Computed values

| Formula | Functional | Remark | Result |
|---|---|---|---|
| SiH on HfNCl | r2SCAN+rVV10 with HSE06 band edges | this method failed a lab check: barrier for holes | E_v(HfNCl) - E_v(SiH) -1.91 eV |
| PtSSe on WSSe | r2SCAN+rVV10 with HSE06 band edges | this method failed a lab check: barrier for holes | E_v(WSSe) - E_v(PtSSe) 0.743 eV |
| monolayer MoTeS stacked on monolayer PtTe₂ | r2SCAN+rVV10 with HSE06 band edges | unreliable, as it has next to no gap; this method failed a lab check: barrier for holes | E_v(PtTe₂) - E_v(MoTeS) 1.41 eV |
| PtTeSe on MoSe2 | r2SCAN+rVV10 with HSE06 band edges | this method failed a lab check: barrier for holes | E_v(MoSe₂) - E_v(PtTeSe) -0.0405 eV |
| monolayer PtSe₂ stacked on monolayer PtTe₂ | r2SCAN+rVV10 with HSE06 band edges | this method failed a lab check: barrier for holes | E_v(PtTe₂) - E_v(PtSe₂) 1.12 eV |
| monolayer SnS₂ stacked on monolayer In2Se3-tet | r2SCAN+rVV10 with HSE06 band edges | this method failed a lab check: barrier for holes | E_v(In₂Se₃-tet) - E_v(SnS₂) 1.86 eV |
| MoSeS on PtS2 | r2SCAN+rVV10 with HSE06 band edges | this method failed a lab check: barrier for holes | E_v(PtS₂) - E_v(MoSeS) -0.593 eV |
| monolayer PtS₂ stacked on monolayer PtSe₂ | r2SCAN+rVV10 with HSE06 band edges | this method failed a lab check: barrier for holes | E_v(PtSe₂) - E_v(PtS₂) 0.989 eV |